Simulation summary

aluminum antimonide, niobium at the aluminum position, under the most favourable growth conditions for the dopant, Δμ_Nb = -0.81 eV and Δμ_Al = -0.37 eV relative to the elemental phases by r2SCAN+rVV10 with HSE06 band edges (remark: not checked against measurements) => charge-state +1 formation energy (EF at the VB maximum) 2.41 eV, charge-state 0 formation energy (EF at the VB maximum) 2.65 eV, charge-state -1 formation energy (EF at the VB maximum) 4.07 eV, charge-state -2 formation energy (EF at the VB maximum) 5.76 eV, formation energy with the Fermi level at midgap 2.65 eV
Mg3CdTe4 (P-43m), Gd on Cd's site, an ordered alloy, in the growth that favours it most, with chemical potentials relative to the elements of -2.64 eV for Gd and 0 eV for Cd by r2SCAN+rVV10 with HSE06 band edges (remark: the guest's 4f shell is frozen; not checked against measurements) => charge-state +1 formation energy (EF at the VB maximum) -0.36 eV, charge-state -1 formation energy (EF at the VB maximum) 5.33 eV, formation energy with the Fermi level at midgap 1.01 eV
ZrO2 (P42/nmc), Ga on Zr's site, in the growth that favours it most, with chemical potentials relative to the elements of -3.57 eV for Ga and -8.96 eV for Zr by r2SCAN with HSE06 band edges (remark: not checked against measurements) => charge-state +1 formation energy (EF at the VB maximum) 0.38 eV
galena (lead(II) sulfide) (Fm-3m, #225), gold at an interstitial site, under the most favourable growth conditions for the dopant, Δμ_Au = 0 eV relative to the elemental phase by r2SCAN+rVV10 with HSE06 band edges + a hydrogenic model with r2SCAN's band mass (remark: a lower state may be missing; not checked against measurements) => charge-state 0 formation energy (EF at the VB maximum) 1.96 eV
rhombohedral BTO (R3m, #160), nitrogen at an interstitial site, under the most favourable growth conditions for the dopant, Δμ_N = -1.03 eV relative to the elemental phase by r2SCAN with HSE06 band edges (remark: a lower state may be missing; not checked against measurements) => charge-state +4 formation energy (EF at the VB maximum) 0.25 eV, charge-state +3 formation energy (EF at the VB maximum) 0.51 eV, charge-state +2 formation energy (EF at the VB maximum) 1.96 eV, charge-state +1 formation energy (EF at the VB maximum) 3.82 eV, charge-state 0 formation energy (EF at the VB maximum) 5.64 eV, charge-state -1 formation energy (EF at the VB maximum) 8.27 eV
ordered Ga0.25Al0.75P (P-43m, #215), rhenium at the aluminum position, ordered alloy, under the most favorable growth conditions for the defect, Δμ_Re = -0.13 eV and Δμ_Al = -0.83 eV relative to the elemental phases by r2SCAN with HSE06 band edges (remark: not checked against measurements) => charge-state +3 formation energy (EF at the VB maximum) 2.00 eV, charge-state +2 formation energy (EF at the VB maximum) 1.33 eV, charge-state +1 formation energy (EF at the VB maximum) 1.67 eV, charge-state 0 formation energy (EF at the VB maximum) 2.61 eV, charge-state -1 formation energy (EF at the VB maximum) 4.76 eV, charge-state -2 formation energy (EF at the VB maximum) 7.52 eV
MgZn3Se4 (P-43m), Sc on Mg's site, an ordered alloy, in the growth that favours it most, with chemical potentials relative to the elements of -2.4 eV for Sc and -1.24 eV for Mg by r2SCAN with HSE06 band edges (remark: not checked against measurements) => charge-state +1 formation energy (EF at the VB maximum) -0.88 eV, charge-state -1 formation energy (EF at the VB maximum) 4.74 eV, formation energy with the Fermi level at midgap 0.44 eV
gallium(III) phosphide, rhenium at the gallium position, under the most favourable growth conditions for the dopant, Δμ_Re = -0.13 eV and Δμ_Ga = -0.39 eV relative to the elemental phases by r2SCAN with HSE06 band edges (remark: not checked against measurements) => charge-state +2 formation energy (EF at the VB maximum) 1.72 eV, charge-state +1 formation energy (EF at the VB maximum) 1.71 eV, charge-state 0 formation energy (EF at the VB maximum) 2.10 eV, charge-state -1 formation energy (EF at the VB maximum) 3.83 eV, charge-state -2 formation energy (EF at the VB maximum) 6.08 eV, formation energy with the Fermi level at midgap 2.10 eV
PZO (Pbam, #55), hafnium at the lead position, 4g site, CN = 4 (O), average bond length 2.50 Å, in the chemical-potential limit that most favours it, Δμ_Hf = -6.42 eV and Δμ_Pb = 0 eV vs. the elements by r2SCAN with HSE06 band edges (remark: not converged with the cell's size; not checked against measurements) => charge-state -1 formation energy (EF at the VB maximum) 7.52 eV
orthorhombic YF3 (Pnma), Br on F's site, on the 4c site with 3 Y + 8 F neighbours at a mean 2.63 Å, in the growth that favours it most, with chemical potentials relative to the elements of -2.82 eV for Br and -5.93 eV for F by r2SCAN with HSE06 band edges (remark: not checked against measurements) => charge-state -4 formation energy (EF at the VB maximum) 40.24 eV, formation energy with the Fermi level at midgap 2.21 eV
rutile titania (P42/mnm, #136), chlorine at an interstitial site, under the most favourable growth conditions for the dopant, Δμ_Cl = -1.2 eV relative to the elemental phase by r2SCAN with HSE06 band edges (remark: a lower state may be missing; an unsure finite-size correction; the guest may have taken a host atom's site; not checked against measurements) => charge-state +5 formation energy (EF at the VB maximum) -1.52 eV
HfZrO4 (Cmmm), interstitial Mn, in the growth that favours it most, with chemical potentials relative to the elements of 0 eV for Mn by r2SCAN with HSE06 band edges (remark: a lower state may be missing; not checked against measurements) => charge-state -3 formation energy (EF at the VB maximum) 17.41 eV, formation energy with the Fermi level at midgap 0.02 eV
cristobalite-like germanium diselenide (I-42d, #122), lanthanum at the germanium position, Δμi = 0 for all elements, relative to the elemental phases by hybrid DFT (HSE06) (remark: a hybrid suits this metal reservoir poorly; not checked against measurements) => charge-state +1 formation energy (EF at the VB maximum) -3.25 eV
As2Se3 (C2/m), Cd on As's site, on the 4i site with 6 Se neighbours at a mean 2.68 Å, in the growth that favours it most, with chemical potentials relative to the elements of -1.45 eV for Cd and -0.31 eV for As by r2SCAN+rVV10 with HSE06 band edges (remark: a lower state may be missing; not checked against measurements) => charge-state +1 formation energy (EF at the VB maximum) 0.96 eV
α-quartz germania, cobalt at the germanium position, under the most favourable growth conditions for the dopant, Δμ_Co = -1.77 eV and Δμ_Ge = -3.08 eV relative to the elemental phases by r2SCAN with HSE06 band edges (remark: not checked against measurements) => charge-state +1 formation energy (EF at the VB maximum) 0.80 eV, charge-state 0 formation energy (EF at the VB maximum) 2.00 eV, charge-state -1 formation energy (EF at the VB maximum) 5.37 eV, charge-state -2 formation energy (EF at the VB maximum) 10.72 eV, formation energy with the Fermi level at midgap 2.00 eV
indium(III) antimonide, cadmium at the indium position, under the most favourable growth conditions for the dopant, Δμ_Cd = -0.16 eV and Δμ_In = -0.41 eV relative to the elemental phases by r2SCAN+rVV10 with HSE06 band edges (remark: an unsure finite-size correction; not checked against measurements) => charge-state -1 formation energy (EF at the VB maximum) 0.58 eV, formation energy with the Fermi level at midgap 0.40 eV
HfSiO4 (I41/amd), Ru on Si's site, with the pure elements as reservoirs by hybrid DFT (HSE06) (remark: a hybrid suits this metal reservoir poorly; not checked against measurements) => charge-state -3 formation energy (EF at the VB maximum) 23.45 eV, charge-state -4 formation energy (EF at the VB maximum) 29.69 eV
MgZnO2 (Pmc21), As on Mg's site, an ordered alloy, in the growth that favours it most, with chemical potentials relative to the elements of 0 eV for As and -3.64 eV for Mg by r2SCAN with HSE06 band edges (remark: the host itself is unstable; the chemical potentials are unsure; an unsure finite-size correction; not checked against measurements) => charge-state +3 formation energy (EF at the VB maximum) -4.83 eV
luzonite Ga0.75Al0.25As, lead at the gallium position, ordered alloy, under the most favorable growth conditions for the defect, Δμ_Pb = -0.18 eV and Δμ_Ga = -0.9 eV relative to the elemental phases by r2SCAN with HSE06 band edges (remark: not checked against measurements) => charge-state +1 formation energy (EF at the VB maximum) 0.15 eV, charge-state 0 formation energy (EF at the VB maximum) 1.38 eV, charge-state -1 formation energy (EF at the VB maximum) 3.03 eV, formation energy with the Fermi level at midgap 0.99 eV
ordered In0.25Al0.75As (P-43m, #215), rhodium at the indium position, chemically ordered alloy, elemental reservoirs (Δμi = 0 for all species) by hybrid DFT (HSE06) (remark: a hybrid suits this metal reservoir poorly; not checked against measurements) => charge-state -2 formation energy (EF at the VB maximum) 4.65 eV
zircon-type ZrSiO4, gold at the zirconium position, under the most favourable growth conditions for the dopant, Δμ_Au = 0 eV and Δμ_Zr = -9.29 eV relative to the elemental phases by r2SCAN with HSE06 band edges (remark: not checked against measurements) => charge-state -3 formation energy (EF at the VB maximum) 15.21 eV, formation energy with the Fermi level at midgap 3.96 eV
ordered InAs0.25P0.75 (P-43m, #215), lithium at an interstitial site, alloy with ordered site occupancies, growth conditions best suited to forming the defect, μ_Li − μ_Li(elemental) = -0.93 eV by r2SCAN+rVV10 with HSE06 band edges + a hydrogenic model with r2SCAN's band mass (remark: a lower state may be missing; not checked against measurements) => charge-state 0 formation energy (EF at the VB maximum) 0.50 eV
Aurivillius-phase SrBi2Ta2O9 (Cmc21), interstitial Cr, in the growth that favours it most, with chemical potentials relative to the elements of -2.76 eV for Cr by r2SCAN with HSE06 band edges (remark: a lower state may be missing; an unsure finite-size correction; not checked against measurements) => charge-state +6 formation energy (EF at the VB maximum) -10.28 eV